Calculated properties

tetragonal perovskite SrNbO3 in I4/mcm, no. 140 / DFT-r2SCAN / volume-specific absorption cross-section σ_abs/V of a small sphere in H₂O (400–700 nm): 12 μm²/μm³ / volume-specific absorption cross-section σ_abs/V of a small sphere in H₂O (700–1350 nm): 50 μm²/μm³
MgCuGe in P4/nmm, no. 129 / DFT-r2SCAN / volume-specific absorption cross-section σ_abs/V of a small sphere in H₂O (400–700 nm): 17 μm²/μm³ / volume-specific absorption cross-section σ_abs/V of a small sphere in H₂O (700–1350 nm): 6.2 μm²/μm³
Ca2Ir2GaGe3 in Cm, no. 8 / DFT-r2SCAN / volume-specific absorption cross-section σ_abs/V of a small sphere in H₂O (400–700 nm): 19 μm²/μm³ / volume-specific absorption cross-section σ_abs/V of a small sphere in H₂O (700–1350 nm): 6.5 μm²/μm³
SrCu3Si in Imma, no. 74 / DFT-r2SCAN / volume-specific absorption cross-section σ_abs/V of a small sphere in H₂O (400–700 nm): 21 μm²/μm³ / volume-specific absorption cross-section σ_abs/V of a small sphere in H₂O (700–1350 nm): 5.7 μm²/μm³
Nb14MoPt in P4/mmm, no. 123 / DFT-r2SCAN / volume-specific absorption cross-section σ_abs/V of a small sphere in H₂O (400–700 nm): 12 μm²/μm³ / volume-specific absorption cross-section σ_abs/V of a small sphere in H₂O (700–1350 nm): 3.4 μm²/μm³
BaZnSi in Pmmm / DFT-r2SCAN / volume-specific absorption cross-section σ_abs/V of a small sphere in H₂O (400–700 nm): 14 μm²/μm³ / volume-specific absorption cross-section σ_abs/V of a small sphere in H₂O (700–1350 nm): 7.4 μm²/μm³
Nb3V8In in P3m1, no. 156 / DFT-r2SCAN / volume-specific absorption cross-section σ_abs/V of a small sphere in H₂O (400–700 nm): 10 μm²/μm³ / volume-specific absorption cross-section σ_abs/V of a small sphere in H₂O (700–1350 nm): 3.7 μm²/μm³
AgZnAl2 in C2/m / DFT-r2SCAN / volume-specific absorption cross-section σ_abs/V of a small sphere in H₂O (400–700 nm): 8.3 μm²/μm³ / volume-specific absorption cross-section σ_abs/V of a small sphere in H₂O (700–1350 nm): 1.8 μm²/μm³
Ca3Au3Al in C2/m, no. 12 / DFT-r2SCAN / volume-specific absorption cross-section σ_abs/V of a small sphere in H₂O (400–700 nm): 34 μm²/μm³ / volume-specific absorption cross-section σ_abs/V of a small sphere in H₂O (700–1350 nm): 4.9 μm²/μm³
Sc4RhPd2Au in R-3m / DFT-r2SCAN / volume-specific absorption cross-section σ_abs/V of a small sphere in H₂O (400–700 nm): 29 μm²/μm³ / volume-specific absorption cross-section σ_abs/V of a small sphere in H₂O (700–1350 nm): 6.6 μm²/μm³
CaMg6Al in Amm2, no. 38 / DFT-r2SCAN / volume-specific absorption cross-section σ_abs/V of a small sphere in H₂O (400–700 nm): 10 μm²/μm³ / volume-specific absorption cross-section σ_abs/V of a small sphere in H₂O (700–1350 nm): 2.6 μm²/μm³
Mg4AuBi in P4/mmm / DFT-r2SCAN / volume-specific absorption cross-section σ_abs/V of a small sphere in H₂O (400–700 nm): 16 μm²/μm³ / volume-specific absorption cross-section σ_abs/V of a small sphere in H₂O (700–1350 nm): 10 μm²/μm³
ordered Mg0.5Zn0.5Cu in Fm-3m, no. 225 / DFT-r2SCAN / volume-specific absorption cross-section σ_abs/V of a small sphere in H₂O (400–700 nm): 21 μm²/μm³ / volume-specific absorption cross-section σ_abs/V of a small sphere in H₂O (700–1350 nm): 0.75 μm²/μm³
YAg6Al4 in P-6m2, no. 187 / DFT-r2SCAN / volume-specific absorption cross-section σ_abs/V of a small sphere in H₂O (400–700 nm): 18 μm²/μm³ / volume-specific absorption cross-section σ_abs/V of a small sphere in H₂O (700–1350 nm): 4.7 μm²/μm³
Eu3O(OH)4 in P-3m1, no. 164 / r2SCAN+rVV10 / volume-specific absorption cross-section σ_abs/V of a small sphere in H₂O (400–700 nm): 13 μm²/μm³ / volume-specific absorption cross-section σ_abs/V of a small sphere in H₂O (700–1350 nm): 10 μm²/μm³
Sm2Cu2In in P4/mbm, no. 127 / DFT-r2SCAN / volume-specific absorption cross-section σ_abs/V of a small sphere in H₂O (400–700 nm): 17 μm²/μm³ / volume-specific absorption cross-section σ_abs/V of a small sphere in H₂O (700–1350 nm): 6.7 μm²/μm³
TiCo2 in P63/mmc / DFT-r2SCAN / volume-specific absorption cross-section σ_abs/V of a small sphere in H₂O (400–700 nm): 11 μm²/μm³ / volume-specific absorption cross-section σ_abs/V of a small sphere in H₂O (700–1350 nm): 3.9 μm²/μm³
Zr2NiRu in P4/mmm, no. 123 / DFT-r2SCAN / volume-specific absorption cross-section σ_abs/V of a small sphere in H₂O (400–700 nm): 13 μm²/μm³ / volume-specific absorption cross-section σ_abs/V of a small sphere in H₂O (700–1350 nm): 5.5 μm²/μm³
Y2IrAuGa4 in Amm2, no. 38 / DFT-r2SCAN / volume-specific absorption cross-section σ_abs/V of a small sphere in H₂O (400–700 nm): 14 μm²/μm³ / volume-specific absorption cross-section σ_abs/V of a small sphere in H₂O (700–1350 nm): 5.5 μm²/μm³
Ba3Ag9Al2 in Immm, no. 71 / DFT-r2SCAN / volume-specific absorption cross-section σ_abs/V of a small sphere in H₂O (400–700 nm): 32 μm²/μm³ / volume-specific absorption cross-section σ_abs/V of a small sphere in H₂O (700–1350 nm): 5.6 μm²/μm³
V2CSb in R-3m, no. 166 / DFT-r2SCAN / volume-specific absorption cross-section σ_abs/V of a small sphere in H₂O (400–700 nm): 16 μm²/μm³ / volume-specific absorption cross-section σ_abs/V of a small sphere in H₂O (700–1350 nm): 3.6 μm²/μm³
Zr6AgAu in I4/mmm, no. 139 / DFT-r2SCAN / volume-specific absorption cross-section σ_abs/V of a small sphere in H₂O (400–700 nm): 16 μm²/μm³ / volume-specific absorption cross-section σ_abs/V of a small sphere in H₂O (700–1350 nm): 3.7 μm²/μm³
Rh6PdPt in C2/m, no. 12 / DFT-r2SCAN / volume-specific absorption cross-section σ_abs/V of a small sphere in H₂O (400–700 nm): 6.7 μm²/μm³ / volume-specific absorption cross-section σ_abs/V of a small sphere in H₂O (700–1350 nm): 1.4 μm²/μm³
CeZn5 in P6/mmm, no. 191 / DFT-r2SCAN / volume-specific absorption cross-section σ_abs/V of a small sphere in H₂O (400–700 nm): 14 μm²/μm³ / volume-specific absorption cross-section σ_abs/V of a small sphere in H₂O (700–1350 nm): 4.4 μm²/μm³